First-principles data

r2SCAN run on isolated Ir atom dissolved in compacted a-SiO2, defect charge -1, energetically preferred site of each cell, arithmetic mean over cells (remark: this method missed its lab check; the glass is a bond-switching model) finished: distance from Ir to its nearest neighbor = 1.94 angstrom
PBEsol run on Pd (Fm-3m), Ir on Pd's site at the 1/2⟨110⟩ edge dislocation, Burgers vector 1/2⟨110⟩, line along ⟨112⟩, glide plane (111), one defect per 9.5 Å of line finished: Ir nearest-neighbour distance in bulk = 2.72 angstrom, Löwdin atomic charge on Ir (bulk) = 0.18 e